Computed values

| Crystal | Space group | System | Theory | Remark | Result |
|---|---|---|---|---|---|
| BaMgAu$_2$Al$_2$ | P$\bar{3}$m1 | - | DFT-r2SCAN | - | density of states within about 0.4 eV of the Fermi energy 0.396 states/eV per atom |
| Ta9Co2S6 | P-62m | - | OFR2 | - | density of states within about 0.4 eV of the Fermi energy 0.525 states/eV per atom |
| L10 AuCu | P4/mmm | Cd$_\text{Au}$, 1 in 16 | optB88-vdW | - | density of states within about 0.4 eV of the Fermi energy 0.286 states/eV per atom |
| Cu$_8$Sb | I4/mmm | Va$_\text{Cu}^{0}$ (next to 11 Cu and 1 Sb), 27-atom cell | DFT-r2SCAN | - | density of states within about 0.4 eV of the Fermi energy 0.304 states/eV per atom |
| Sc$_6$Ru$_5$Co | Immm | - | r2SCAN+rVV10 | - | density of states within about 0.4 eV of the Fermi energy 0.769 states/eV per atom |
| HfPd6Zn5 | Cmmm | - | DFT-HSE06 | - | density of states within about 0.4 eV of the Fermi energy 0.236 states/eV per atom |
| ZnAl | P4/nmm | O$_\text{i}^{0}$, 32-atom cell | DFT-PBEsol | doubtful | density of states within about 0.4 eV of the Fermi energy 0.327 states/eV per atom |
| Mg2Au9Ag | P4/mmm | Cd substituting for Mg, 1 in 4 | rev-vdW-DF2 | - | density of states within about 0.4 eV of the Fermi energy 0.293 states/eV per atom |
| LaAg4Zn8 | C2/m | neutral Zn vacancy (site 4 of 4), 26-atom cell | BEEF-vdW | - | density of states within about 0.4 eV of the Fermi energy 0.420 states/eV per atom |
| ZrCo$_4$P$_2$ | P4$_2$/mnm | - | DFT-r2SCAN | - | density of states within about 0.4 eV of the Fermi energy 0.791 states/eV per atom; electron spin polarization in an energy window around E$_F$ -27.99 %; highest spin moment of any atom 1.094 μB |
| MoMnFeGa | F$\bar{4}$3m | Ge$_\text{Ga}$, 1 in 8 | r2SCAN+rVV10 | - | density of states within about 0.4 eV of the Fermi energy 0.324 states/eV per atom |
| delafossite PdCoO$_2$ | R$\bar{3}$m | Ru$_\text{Pd}$, 1 in 7 | r2SCAN+rVV10 | - | density of states within about 0.4 eV of the Fermi energy 0.244 states/eV per atom; electron spin polarization in an energy window around E$_F$ -25.07 %; net μ$_{spin}$ per cell 1.983 μB |
| CaTiSb$_2$ | R$\bar{3}$m | - | DFT-r2SCAN | - | density of states within about 0.4 eV of the Fermi energy 0.403 states/eV per atom |
| TaNbW$_4$ | P$\bar{1}$ | - | r2SCAN+rVV10 | - | density of states within about 0.4 eV of the Fermi energy 0.447 states/eV per atom; formation energy referenced to the Cmcm phases of TaW$_2$ and NbW$_2$ 0.533 meV/atom |
| Ti3Co | Cmcm | neutral O interstitial, 24-atom cell | DFT-r2SCAN | - | density of states within about 0.4 eV of the Fermi energy 1.068 states/eV per atom |
| In$_2$GaAs$_2$Sb | P$\bar{3}$m1 | Ge$_\text{Ga}$, 1 in 4 | DFT-PBEsol | - | density of states within about 0.4 eV of the Fermi energy 0.470 states/eV per atom |
| Sr2CaNi7B2 | C2/m | - | rev-vdW-DF2 | - | density of states within about 0.4 eV of the Fermi energy 0.390 states/eV per atom |
| Zr$_2$Al$_2$Si$_2$C$_5$ | R$\bar{3}$m | B$_\text{C}$ (4-fold site), 1 in 15 | DFT-HSE06 | - | density of states within about 0.4 eV of the Fermi energy 0.087 states/eV per atom |
| LaCo2B2 | I4/mmm | neutral O interstitial, 25-atom cell | DFT (LDA) | - | density of states within about 0.4 eV of the Fermi energy 0.400 states/eV per atom |
| Ru$_2$CoAgAl$_4$ | R$\bar{3}$m | - | DFT-r2SCAN | - | density of states within about 0.4 eV of the Fermi energy 0.393 states/eV per atom |
| TaNb$_3$C$_2$N$_2$ | P$\bar{6}$m2 | - | LAK | - | density of states within about 0.4 eV of the Fermi energy 0.363 states/eV per atom |
| La$_2$Ir$_4$InGa$_3$ | P$\bar{4}$m2 | Ru$_\text{Ir}$ (site 1 of 3), 5% Ru | DFT-r2SCAN | - | density of states within about 0.4 eV of the Fermi energy 0.448 states/eV per atom |
| La$_2$FeIn$_8$ | P4/mmm | Mn$_\text{Fe}$, 1 in 4 | r2SCAN+rVV10 | not the ground state | density of states within about 0.4 eV of the Fermi energy 0.487 states/eV per atom; electron spin polarization in an energy window around E$_F$ -13.78 %; net μ$_{spin}$ per cell 10.63 μB; highest spin moment of any atom 3.883 μB |
| A15 V$_3$Pd | Pm$\bar{3}$n | - | mBEEF | - | density of states within about 0.4 eV of the Fermi energy 1.277 states/eV per atom |